First-principles data

compound & symmetry & case & functional & remark & result \\
\hline
amorphous InGaZnO4 & - & O atom (bonded to 2 In and 2 Zn; to 2 In and 1 Zn without the defect; 2.67 Å from the defect) at an O vacancy holding one H (charge -1; as H on metal; the missing O was bonded to 1 Ga and 3 Zn; nearest metals Zn at 1.6 Å, Zn at 1.8 Å, Ga at 1.9 Å, Zn at 2.0 Å and In at 3.4 Å) & LAK on r2SCAN geometries & such values missed their lab check; a learned potential made the glass; metals trap two of the electrons, and in HSE06 such forms are almost never as stable as charge +1 & electric quadrupole coupling constant C_Q of the O-17 nucleus -3.27 MHz \\
α-cristobalite SiO2(101) with 4.9 single silanols per nm² & - & band of the Si-O stretch of OH bonded to Hf and Si (mixed with the torsion of OH bonded to Si; 2 modes per cell) at the reacting site before the step Hf-O-H* + SiH3(NiPr2) → Hf-O-SiH3* + HNiPr2 (earlier: HfCl4 binds at O-H and loses Cl as HCl, then H2O replaces the grafted group's Cl with OH, releasing HCl (three times)), 1.6 nm² cell & rev-vdW-DF2 & - & bond length averaged over the stretching bonds 1.682 Å \\
aluminum nitride & - & pair made of a Li dopant on an Al site and a Mg dopant on an Al site (Li_Al–Mg_Al), charge -1, spin 1, about Cs symmetry & r2SCAN on HSE06 geometries & - & N↑ − N↓ summed over all Al atoms 0.00 electrons; N↑ − N↓ summed over all Li atoms 0.06 electrons; N↑ − N↓ summed over all Mg atoms 0.00 electrons; N↑ − N↓ summed over all N atoms 1.94 electrons \\
the reaction N2H4* → 2 NH2* on Ru(0001) precovered with 1.3 dmbd per nm² & - & 1.59 nm² cell, dmbd: 2,3-dimethylbutadiene & RPBE//rev-vdW-DF2 & any barrier to entering the layer is left out & transition-state energy referenced to the vapor-phase reactant -0.11 eV \\
amorphous In-Zn-O with In:Zn = 2:1 & - & O atom (bonded to 4 In; 3.62 Å from the defect) at an O vacancy holding one H (charge +1; as H on metal; the missing O was bonded to 2 In and 1 Zn; nearest metals Zn at 1.8 Å, In at 2.1 Å, In at 2.6 Å, In at 3.7 Å and Zn at 3.8 Å) & LAK on r2SCAN geometries & such values missed their lab check; a learned potential made the glass; includes a lasting rearrangement of the glass & electric quadrupole coupling constant C_Q of the O-17 nucleus -1.47 MHz \\
clean InP(110) surface & - & Cl atom (bonded to In of the surface) of the adsorbed product of the step TiCl4 → TiCl3* + Cl*, coverage 0.68 per nm² & PBEsol ΔSCF on r2SCAN+rVV10 geometries & its lab check passed, but had no case like this; the product may have lower forms & binding energy E_b of the chlorine 2p3/2 level with respect to the vacuum level of the surface without adsorbates (calibrated to one measured line) 202.58 eV \\
alpha-quartz germania & P3121 & pair made of a F dopant on an O site and an Y dopant on a Ge site (F_O–Y_Ge), charge -1, spin 1/2, about C1 symmetry, nucleus: O with 2 Ge at 1.74 to 1.77 Å, 3.41 Å from the atom with the most spin & DD-PBE0 on HSE06 geometries & this charge is never the stable one & isotropic part of the ¹⁷O hyperfine tensor -12.7 MHz; ¹⁷O anisotropic hfi parameter (A∥ − a)/2 -0.96 MHz; ¹⁷O quadrupole coupling constant -7.34 MHz; atomic spin population (Voronoi partitioning) 0.017 electrons \\
baddeleyite (zirconium dioxide) & - & pair made of a Mg dopant on a Zr site and a vacant O site (Mg_Zr–Va_O), charge +1, spin 1/2, on the O site with 3 Zr at a mean 2.09 Å, about C1 symmetry, nucleus: Zr with 7 O at 2.05 to 2.31 Å, 2.31 Å from the atom with the most spin & DD-PBE0 on HSE06 geometries & this charge is never the stable one & ⁹¹Zr nuclear quadrupole coupling constant (NQCC) -32.2 MHz; atomic spin population (Voronoi partitioning) -0.010 electrons \\
hafnium silicate & I41/amd & pair made of a P dopant on a Si site and a Ti dopant on a Hf site (P_Si–Ti_Hf), charge 0, spin 1/2, about C2v symmetry, nucleus: Ti with 8 O at 2.08 to 2.63 Å, part of the defect and with the most spin & hybrid DFT (HSE06) & transition-metal guests' couplings missed their lab check; much of the isotropic part may be the PAW potential's error; the orbital term is left out, and may be large & isotropic part of the ⁴⁷Ti hyperfine tensor 49.3 MHz \\
La2Si2O7 (amorphous) & - & one Ne atom, at one cell's bottleneck, in a ring of 3 La, 1 Si and 4 O atoms, centred 1.3 Å from the nearest atom of the undisturbed glass, closest contact Ne to O 2.42 Å & PBE0-D3(BJ) on r2SCAN+rVV10 geometries & not checked against measurements; a learned potential made the glass; bonds of the glass change; a structure isn't fully relaxed & overall diffusion barrier along the optimal minimum-energy path (MEP) through the glass, referenced to the lowest-energy site 1.61 eV \\
the reaction HCOOH* → HCO* + OH* on Mo(321) precovered with 1.8 acac per nm² & - & 1.67 nm² cell, acac: acetylacetonate & harmonic transition-state theory on RPBE//rev-vdW-DF2 & the layer has a lower arrangement that the search missed & decadic logarithm of the forward rate coefficient in s⁻¹ at 200 °C 7.6; decadic logarithm of the forward rate coefficient in s⁻¹ at 300 °C 8.5; decadic logarithm of the forward rate coefficient in s⁻¹ at 400 °C 9.2; log10 of the backward rate constant in site⁻¹ s⁻¹ at 300 °C and unit coverages -5.5 \\
surface reaction Zn(C2H5)2(ads) + WCl6(ads) → Zn(C2H5)2Cl(ads) + WCl5(ads) on W(110) & - & - & rev-vdW-DF2 & this method missed its lab check; only an estimate, as no saddle converged & energy barrier measured from the isolated adsorbed reactants 0.61 eV \\